| Formula | Space group | Case | Theory | Static dielectric constant |
|---|---|---|---|---|
| NbGaO4 | F-43m, no. 216 | +0.75% uniaxial strain along [110] | DFT (PBEsol) | 4 |